Relaxed structures from a DFT study of Sn on Ga's site at the Ga core of the perfect 60° dislocation in GaAs (F-43m)

They can include metastable forms and reference structures, such as a clean host or a free molecule. Learned potentials proposed many of the starting structures, and made any amorphous part.

The defect in the dipole's cell (As288Ga287Sn, charge +1), relaxed in r2SCAN:
576
Lattice="18.9511 -19.7375 -0.8986 22.6495 19.7375 0.508 0 0 16.0337" pbc="T T T"
As 24.825 -0.43 -0.226
As 23.019 -3.701 0.016
Ga 18.329 -2.864 0.008
Ga 25.327 -2.863 0.017
As 16.097 -3.748 0.088
As 20.648 -16.868 0.214
Ga 23.03 -16.045 0.213
As 25.628 -10.277 0.245
As 20.879 -6.982 0.173
As 27.966 -6.916 0.21
Ga 16.257 -6.185 0.234
Ga 23.188 -6.16 0.151
As 30.342 -3.43 0.19
Ga 16.123 -16.042 0.271
As 16.273 -13.585 0.33
As 23.202 -13.575 0.251
Ga 18.574 -12.75 0.276
Ga 25.565 -12.772 0.254
As 18.618 -10.291 0.277
Ga 20.908 -9.436 0.274
Ga 27.974 -9.435 0.276
Ga 30.31 -5.986 0.274
Ga 14.054 -9.476 0.397
As 14.006 -7.055 0.393
Ga 11.641 -3.016 0.418
As 11.136 -0.642 0.382
As 11.776 -10.289 0.515
Ga 32.883 -2.736 0.495
Ga 9.471 -6.369 0.622
As 7.16 -7.05 0.726
As 9.469 -3.987 0.745
As 40.426 -0.44 0.666
As 33.508 -0.315 0.738
Ga 35.918 0.442 0.694
As 36.462 2.867 0.839
Ga 5.168 -2.861 0.877
Ga 1.197 0.432 1.05
Ga 32.138 3.971 1.01
Ga 34.441 7.043 0.964
As 5.708 -0.444 1.075
Ga 8.133 0.328 1.067
As 8.825 2.741 1.139
As 29.903 3.111 1.144
As 32.13 6.359 1.061
Ga 27.562 7.075 1.241
Ga 29.812 10.28 1.165
Ga 11.36 3.45 1.266
As 11.319 6.002 1.251
Ga 13.655 6.925 1.327
As 13.661 9.447 1.276
As 27.521 9.494 1.258
Ga 16.006 10.272 1.349
Ga 25.331 13.586 1.341
Ga 25.446 3.745 1.413
As 18.407 6.153 1.408
As 25.314 6.188 1.354
Ga 20.713 6.983 1.404
As 20.67 9.443 1.377
Ga 22.974 10.28 1.352
As 23.027 12.736 1.381
As 16.066 12.76 1.355
Ga 18.426 13.556 1.398
As 25.502 16.037 1.42
As 14.445 -0.541 1.545
As 16.253 2.839 1.463
As 23.212 2.862 1.505
Ga 18.555 3.689 1.492
As 18.621 16.02 1.459
Ga 20.996 16.859 1.467
Ga 16.672 0.393 1.671
Ga 23.621 0.425 1.734
As 21.365 -0.437 1.752
As 28.276 -0.356 1.774
As 19.519 -3.709 2.027
Ga 21.795 -2.874 1.989
As 26.608 -3.653 2.065
Ga 14.927 -2.924 2.074
Ga 28.954 -2.766 2.122
Ga 30.272 0.906 2.065
Ga 19.537 -16.031 2.225
Ga 22.039 -12.742 2.247
As 22.101 -10.273 2.244
Ga 24.431 -9.447 2.23
As 17.418 -7.01 2.23
As 24.394 -6.973 2.165
Ga 19.692 -6.16 2.169
Ga 26.724 -6.131 2.188
As 17.202 -16.886 2.261
As 19.711 -13.569 2.267
Ga 15.178 -12.73 2.349
As 29.128 -10.317 2.298
Ga 17.473 -9.455 2.286
As 31.48 -6.884 2.309
As 15.194 -10.295 2.378
Ga 12.864 -6.261 2.415
As 12.747 -3.849 2.401
Ga 10.632 -9.519 2.542
Ga 33.859 -6.12 2.455
As 34.017 -3.636 2.506
As 10.61 -7.122 2.599
Ga 36.453 -2.863 2.57
As 36.97 -0.432 2.689
Ga 39.352 0.416 2.679
Ga 6.072 -6.21 2.754
Ga 8.457 -3.096 2.792
Ga 32.573 0.731 2.785
As 6.157 -3.779 2.855
Ga 35.463 3.789 2.863
As 35.538 6.211 2.945
As 2.271 -0.42 3.048
As 33.173 3.086 2.982
As 9.046 -0.729 3.093
Ga 4.649 0.427 3.078
As 5.21 2.854 3.112
Ga 7.657 3.615 3.139
Ga 30.995 7.116 3.09
As 30.961 9.517 3.147
Ga 28.761 3.905 3.166
As 7.766 6.11 3.165
As 28.718 6.311 3.228
Ga 10.146 6.89 3.235
As 12.669 2.707 3.308
As 24.113 9.455 3.348
Ga 12.497 10.322 3.26
Ga 26.393 10.305 3.278
As 26.424 12.74 3.328
Ga 13.145 0.237 3.427
As 26.598 2.915 3.423
Ga 14.988 3.64 3.424
As 14.88 6.125 3.355
As 21.883 6.16 3.413
Ga 17.209 6.967 3.398
Ga 24.162 7.007 3.362
As 17.182 9.444 3.362
Ga 19.511 10.263 3.381
As 19.573 12.728 3.399
Ga 21.901 13.561 3.395
Ga 24.431 16.884 3.441
As 19.766 2.86 3.521
Ga 22.04 3.706 3.493
As 22.097 16.019 3.461
As 17.898 -0.441 3.721
Ga 20.158 0.415 3.714
Ga 27.046 0.501 3.726
As 24.826 -0.43 3.781
As 23.018 -3.703 4.021
Ga 18.332 -2.872 4.007
Ga 25.325 -2.865 4.024
As 16.098 -3.75 4.095
As 20.648 -16.865 4.219
Ga 23.027 -16.034 4.216
As 23.194 -13.564 4.246
As 25.614 -10.275 4.24
Ga 20.923 -9.448 4.232
As 20.876 -6.988 4.172
As 27.963 -6.918 4.215
Ga 16.26 -6.188 4.232
Ga 23.182 -6.164 4.15
As 30.339 -3.432 4.198
Ga 16.123 -16.039 4.278
As 16.275 -13.583 4.336
Ga 25.558 -12.767 4.261
Ga 18.576 -12.744 4.275
As 18.623 -10.287 4.276
Ga 27.962 -9.436 4.279
Ga 30.306 -5.987 4.281
Ga 14.062 -9.477 4.396
As 14.008 -7.056 4.399
Ga 11.64 -3.016 4.425
As 11.136 -0.641 4.39
As 11.781 -10.288 4.521
Ga 32.879 -2.738 4.504
Ga 9.47 -6.368 4.63
As 7.16 -7.05 4.734
As 40.428 -0.44 4.673
As 33.5 -0.316 4.748
Ga 35.912 0.445 4.704
As 9.468 -3.986 4.754
As 36.461 2.868 4.847
Ga 5.168 -2.863 4.885
Ga 32.139 3.971 5.017
Ga 34.443 7.044 4.97
As 5.71 -0.447 5.083
Ga 8.133 0.328 5.076
Ga 1.198 0.435 5.057
As 8.826 2.741 5.147
As 32.131 6.359 5.07
As 29.903 3.111 5.152
Ga 27.562 7.076 5.249
Ga 29.81 10.281 5.173
Ga 11.36 3.45 5.274
As 11.319 6.002 5.259
Ga 13.655 6.925 5.336
As 13.663 9.446 5.284
As 27.52 9.495 5.266
Ga 25.331 13.585 5.349
Ga 25.446 3.744 5.422
As 18.407 6.154 5.417
As 25.314 6.188 5.362
Ga 20.713 6.983 5.412
As 20.67 9.443 5.385
Ga 16.008 10.272 5.358
Ga 22.974 10.28 5.36
As 23.027 12.736 5.389
As 16.066 12.76 5.363
Ga 18.427 13.555 5.406
As 25.502 16.037 5.429
As 16.253 2.839 5.471
As 23.212 2.862 5.513
Ga 18.555 3.689 5.5
As 18.622 16.019 5.467
Ga 20.996 16.86 5.475
As 14.444 -0.54 5.553
Ga 16.672 0.392 5.675
Ga 23.621 0.425 5.741
As 21.365 -0.436 5.759
As 28.275 -0.355 5.783
As 19.519 -3.709 6.032
Ga 21.795 -2.874 5.992
As 26.608 -3.652 6.072
Ga 14.927 -2.924 6.079
Ga 28.954 -2.765 6.131
Ga 30.27 0.908 6.08
Ga 19.537 -16.031 6.23
Ga 22.039 -12.742 6.246
As 22.101 -10.273 6.224
Ga 24.431 -9.447 6.229
As 17.418 -7.011 6.235
As 24.394 -6.973 6.167
Ga 19.691 -6.161 6.158
Ga 26.724 -6.13 6.194
As 17.202 -16.886 6.267
As 19.711 -13.569 6.269
As 29.128 -10.318 6.299
Ga 17.473 -9.455 6.277
As 31.48 -6.884 6.316
Ga 15.178 -12.73 6.353
As 15.194 -10.296 6.383
Ga 12.864 -6.261 6.42
As 12.747 -3.849 6.408
Ga 10.632 -9.519 6.546
Ga 33.859 -6.121 6.462
As 34.017 -3.637 6.514
As 10.61 -7.122 6.607
Ga 36.454 -2.864 6.578
As 36.972 -0.433 6.694
Ga 39.353 0.416 6.685
Ga 6.072 -6.21 6.763
Ga 8.458 -3.096 6.801
Ga 32.572 0.732 6.797
As 6.157 -3.779 6.864
Ga 35.463 3.788 6.871
As 33.172 3.088 6.99
As 35.538 6.211 6.952
As 9.046 -0.729 7.102
As 2.271 -0.42 7.055
Ga 4.649 0.427 7.084
As 5.21 2.855 7.112
Ga 7.657 3.615 7.146
Ga 30.995 7.116 7.097
Ga 28.762 3.906 7.173
As 7.766 6.11 7.168
As 28.718 6.312 7.236
Ga 10.146 6.89 7.242
As 30.961 9.517 7.154
As 12.669 2.707 7.317
Ga 12.496 10.322 7.266
Ga 26.393 10.305 7.287
As 26.425 12.74 7.337
Ga 13.144 0.237 7.435
As 26.599 2.915 7.432
Ga 14.989 3.638 7.432
As 14.881 6.124 7.364
As 21.884 6.161 7.421
Ga 17.209 6.967 7.407
Ga 24.162 7.007 7.37
As 17.182 9.444 7.371
As 24.113 9.455 7.357
Ga 19.511 10.263 7.39
As 19.572 12.728 7.407
Ga 21.901 13.561 7.403
Ga 24.431 16.884 7.449
As 19.767 2.861 7.53
Ga 22.041 3.706 7.501
As 22.096 16.019 7.469
As 17.898 -0.436 7.727
Ga 20.159 0.417 7.72
Ga 27.045 0.501 7.734
As 24.825 -0.43 7.789
As 23.019 -3.701 8.027
Ga 18.328 -2.865 8.006
Ga 25.327 -2.863 8.03
Ga 23.188 -6.16 8.15
As 16.097 -3.748 8.101
As 20.648 -16.868 8.225
Ga 23.029 -16.045 8.219
As 23.201 -13.575 8.24
As 25.627 -10.277 8.234
Ga 20.907 -9.436 8.189
As 20.878 -6.981 8.17
As 27.966 -6.916 8.221
Ga 16.256 -6.185 8.231
As 30.342 -3.43 8.205
Ga 16.123 -16.042 8.284
As 16.273 -13.585 8.342
Ga 18.574 -12.751 8.275
Ga 25.565 -12.772 8.268
As 18.618 -10.291 8.275
Ga 27.973 -9.435 8.283
Ga 30.309 -5.986 8.289
Ga 14.054 -9.477 8.395
As 14.006 -7.056 8.406
Ga 11.641 -3.016 8.433
As 11.136 -0.642 8.399
As 11.776 -10.289 8.527
Ga 32.884 -2.736 8.511
Ga 9.471 -6.369 8.638
As 7.16 -7.05 8.743
As 40.426 -0.44 8.681
Ga 35.918 0.442 8.71
As 9.469 -3.987 8.762
As 33.508 -0.316 8.755
Ga 5.168 -2.861 8.894
As 36.462 2.867 8.855
Ga 32.139 3.971 9.026
Ga 34.441 7.043 8.977
As 5.709 -0.444 9.091
Ga 8.133 0.328 9.084
Ga 1.197 0.432 9.064
As 32.13 6.359 9.078
As 8.825 2.741 9.155
As 29.903 3.112 9.16
Ga 29.812 10.28 9.182
Ga 11.36 3.45 9.283
As 11.319 6.002 9.267
Ga 13.655 6.925 9.344
Ga 27.563 7.076 9.258
As 13.661 9.446 9.292
As 27.521 9.495 9.275
Ga 25.447 3.746 9.429
As 18.407 6.153 9.425
As 25.314 6.189 9.37
Ga 20.713 6.983 9.421
As 20.67 9.443 9.394
Ga 16.006 10.272 9.366
Ga 22.974 10.28 9.369
As 23.027 12.736 9.398
As 16.066 12.76 9.371
Ga 18.426 13.555 9.414
Ga 25.331 13.586 9.358
As 25.502 16.037 9.437
As 16.253 2.838 9.48
As 23.212 2.863 9.521
Ga 18.556 3.689 9.509
As 18.621 16.02 9.476
Ga 20.996 16.859 9.483
As 14.444 -0.541 9.561
Ga 16.672 0.391 9.685
Ga 23.623 0.427 9.749
As 21.366 -0.434 9.768
As 28.277 -0.355 9.791
As 19.516 -3.691 10.035
Ga 21.799 -2.87 9.998
As 22.163 -10.318 10.13
Ga 19.671 -6.136 10.13
As 26.61 -3.65 10.08
Ga 14.927 -2.924 10.087
Ga 28.957 -2.765 10.137
Ga 30.273 0.907 10.08
Ga 19.536 -16.043 10.238
Ga 22.045 -12.797 10.249
Ga 17.444 -9.444 10.249
Ga 24.486 -9.436 10.233
As 17.41 -7.003 10.243
As 24.401 -6.967 10.17
Ga 26.734 -6.127 10.202
As 17.199 -16.889 10.276
As 19.706 -13.577 10.272
As 29.127 -10.317 10.309
As 31.481 -6.884 10.324
Ga 15.176 -12.735 10.358
As 15.178 -10.298 10.387
Ga 12.864 -6.261 10.428
As 12.747 -3.849 10.417
Ga 33.859 -6.121 10.471
As 34.017 -3.636 10.523
Ga 10.634 -9.519 10.556
As 10.611 -7.122 10.615
Ga 36.453 -2.864 10.587
As 36.969 -0.433 10.705
Ga 39.352 0.413 10.695
Ga 6.072 -6.209 10.771
Ga 8.458 -3.096 10.809
Ga 32.573 0.73 10.801
As 6.157 -3.778 10.872
Ga 35.462 3.787 10.878
As 33.172 3.086 10.998
As 35.536 6.21 10.96
As 9.046 -0.729 11.111
As 2.27 -0.42 11.063
Ga 4.649 0.428 11.093
As 5.209 2.857 11.123
Ga 30.996 7.117 11.106
Ga 7.657 3.614 11.155
Ga 28.762 3.907 11.182
As 7.767 6.109 11.178
As 28.719 6.313 11.244
As 30.962 9.517 11.164
As 12.669 2.706 11.325
Ga 10.148 6.89 11.251
Ga 12.496 10.322 11.275
Ga 26.393 10.305 11.295
As 26.425 12.74 11.345
Ga 13.145 0.236 11.444
As 26.599 2.918 11.44
Ga 14.989 3.638 11.441
As 14.881 6.124 11.372
As 21.884 6.16 11.43
Ga 17.209 6.967 11.415
Ga 24.162 7.007 11.379
As 17.182 9.444 11.379
As 24.113 9.455 11.365
Ga 19.511 10.263 11.398
As 19.572 12.728 11.415
Ga 21.901 13.561 11.412
As 19.767 2.86 11.538
Ga 22.041 3.706 11.51
As 22.096 16.019 11.477
Ga 24.431 16.884 11.457
As 17.898 -0.439 11.738
Ga 20.159 0.416 11.731
Ga 27.05 0.505 11.743
As 24.829 -0.424 11.798
As 23.025 -3.686 12.038
Ga 18.328 -2.869 12.024
Ga 25.336 -2.854 12.041
As 16.096 -3.747 12.111
As 20.647 -16.867 12.236
Ga 23.028 -16.045 12.233
Sn 20.929 -9.45 12.25
As 27.966 -6.916 12.232
As 20.876 -6.844 12.189
Ga 16.254 -6.183 12.249
Ga 23.235 -6.138 12.167
As 30.34 -3.431 12.215
Ga 16.117 -16.053 12.294
As 23.201 -13.571 12.262
Ga 18.569 -12.803 12.292
Ga 25.568 -12.774 12.278
As 18.486 -10.332 12.293
As 25.624 -10.279 12.256
Ga 27.974 -9.434 12.297
Ga 30.31 -5.986 12.298
As 16.259 -13.595 12.353
Ga 14.058 -9.475 12.412
As 14.005 -7.055 12.416
Ga 11.641 -3.016 12.442
As 11.136 -0.642 12.408
As 11.78 -10.288 12.537
Ga 32.88 -2.739 12.521
Ga 9.471 -6.368 12.647
As 40.427 -0.441 12.69
Ga 35.91 0.441 12.721
As 7.16 -7.05 12.751
As 9.469 -3.987 12.771
As 33.498 -0.317 12.765
Ga 5.168 -2.861 12.902
As 36.456 2.864 12.864
Ga 32.139 3.971 13.034
Ga 34.443 7.044 12.987
As 5.708 -0.445 13.099
Ga 8.133 0.328 13.093
Ga 1.198 0.431 13.074
As 32.131 6.359 13.086
As 8.825 2.74 13.164
As 29.903 3.112 13.169
Ga 29.812 10.281 13.19
Ga 11.36 3.449 13.291
As 11.319 6.002 13.276
Ga 27.562 7.076 13.266
As 13.661 9.446 13.301
As 27.521 9.495 13.283
Ga 25.447 3.745 13.439
As 18.407 6.153 13.433
As 25.315 6.189 13.379
Ga 13.656 6.925 13.352
Ga 20.713 6.983 13.429
As 20.67 9.443 13.402
Ga 16.006 10.272 13.374
Ga 22.974 10.28 13.377
As 23.027 12.736 13.406
As 16.066 12.76 13.38
Ga 18.427 13.555 13.423
Ga 25.331 13.586 13.366
As 25.501 16.037 13.446
As 16.253 2.838 13.488
As 23.212 2.863 13.53
Ga 18.556 3.689 13.517
As 18.622 16.019 13.484
Ga 20.996 16.859 13.492
As 14.445 -0.541 13.57
Ga 16.672 0.391 13.695
As 21.366 -0.434 13.777
As 28.276 -0.353 13.801
Ga 23.623 0.427 13.76
Ga 21.799 -2.871 14.018
As 19.517 -3.692 14.057
As 26.611 -3.649 14.091
Ga 14.927 -2.924 14.099
Ga 28.957 -2.763 14.149
Ga 30.27 0.909 14.098
As 24.401 -6.966 14.196
Ga 19.672 -6.136 14.231
Ga 26.735 -6.126 14.214
As 17.199 -16.889 14.286
Ga 19.537 -16.042 14.251
As 19.707 -13.577 14.297
Ga 22.046 -12.798 14.277
As 29.127 -10.317 14.321
Ga 17.445 -9.443 14.348
Ga 24.487 -9.436 14.26
As 17.409 -7.004 14.256
As 31.481 -6.884 14.334
Ga 15.176 -12.734 14.378
As 15.176 -10.298 14.408
As 22.164 -10.318 14.372
Ga 12.864 -6.26 14.44
As 12.747 -3.849 14.426
Ga 33.859 -6.121 14.48
As 34.017 -3.637 14.531
Ga 10.634 -9.519 14.566
As 10.61 -7.122 14.624
Ga 36.454 -2.865 14.595
As 36.971 -0.434 14.711
Ga 39.353 0.413 14.703
Ga 6.072 -6.209 14.78
Ga 8.458 -3.096 14.817
Ga 32.572 0.732 14.815
As 6.156 -3.779 14.881
Ga 35.463 3.788 14.89
As 33.172 3.088 15.007
As 35.536 6.21 14.971
As 9.045 -0.729 15.119
As 2.27 -0.42 15.073
Ga 4.648 0.428 15.102
As 5.209 2.857 15.135
Ga 30.995 7.117 15.114
Ga 7.657 3.614 15.163
Ga 28.762 3.906 15.191
As 7.767 6.109 15.189
As 30.962 9.517 15.172
As 12.669 2.706 15.334
As 28.718 6.312 15.253
Ga 10.148 6.89 15.26
Ga 12.496 10.322 15.284
Ga 26.393 10.305 15.304
As 26.599 2.915 15.449
Ga 14.989 3.639 15.449
As 14.88 6.124 15.38
As 21.884 6.161 15.438
Ga 17.209 6.967 15.424
Ga 24.162 7.008 15.387
As 17.182 9.444 15.388
As 24.113 9.456 15.373
Ga 19.511 10.263 15.406
As 19.572 12.728 15.424
As 26.425 12.74 15.353
Ga 21.901 13.561 15.42
Ga 13.145 0.236 15.453
As 19.767 2.861 15.547
Ga 22.041 3.706 15.519
As 22.096 16.02 15.486
Ga 24.431 16.884 15.466
As 17.898 -0.436 15.748
Ga 20.159 0.416 15.74
Ga 27.045 0.501 15.752
